Calculated properties

* AlCu$_{2}$GeY (#107): r²SCAN wavelength of the dip in reflectivity 490 nm, R$_{min}$ at the reflectivity dip 41 %
* AsAuBaSn$_{2}$ (#63): r²SCAN+rVV10 wavelength of the dip in reflectivity 490 nm, R$_{min}$ at the reflectivity dip 51 %
* Co$_{2}$PdTi$_{5}$Zr$_{2}$ (#127): r²SCAN wavelength of the dip in reflectivity 440 nm, R$_{min}$ at the reflectivity dip 52 %
* AlAu$_{2}$YZn (#119): r²SCAN wavelength of the dip in reflectivity 480 nm, R$_{min}$ at the reflectivity dip 46 %
* Y2ScPtAu2In3 (Amm2): r²SCAN wavelength of the dip in reflectivity 440 nm, R$_{min}$ at the reflectivity dip 45 %
* P$_{2}$SSc$_{6}$Te$_{3}$ (#12): r²SCAN wavelength of the dip in reflectivity 470 nm, R$_{min}$ at the reflectivity dip 28 %
* Sr2Ir2Ge2B (C2/m): r²SCAN wavelength of the dip in reflectivity 490 nm, R$_{min}$ at the reflectivity dip 35 %
* AlSb$_{2}$Ti$_{6}$ (#189): r²SCAN wavelength of the dip in reflectivity 550 nm, R$_{min}$ at the reflectivity dip 45 %